Simulation summary

pristine Ti(0001), ordered monolayer of the amine C6H7N (R-NH2 → RNH2*, R = phenyl), 3.37 molecules per nm², 1 per cell | BEEF-vdW on rev-vdW-DF2 geometries (remark: this kind of calculation missed its lab check; r2SCAN+rVV10's magnetism here may be an artefact; such changes were mostly too negative; a ring has leant over, and binds through its carbons; without spin, though the layer may be magnetic) | work-function modification Δϕ due to the coating -1.80 eV